We ran HISS on ZnSnSe (No. 156) and found that its calculated E_gap is 0.00 eV.
When ZrTiWSi6 (P2) is calculated with WC, the mean density of states in a window of roughly ±0.2 eV centred on EF is 0.260 states/eV per atom.
When Ti₂MoZn (No. 225) is calculated with PET-OMat-S (machine-learned potential), the VRH shear modulus G is 34.68 GPa, the Young's modulus (Voigt–Reuss–Hill average) is 96.05 GPa, the C11 is 187.6 GPa, the C12 is 109.8 GPa, the C13 is 119.3 GPa and the C33 is 178.6 GPa.
When AlSn₃Cu₂ (No. 42) is calculated with DFT (LDA), the lowest zone-center optical phonon frequency (negative if imaginary) is 66.92 cm⁻¹.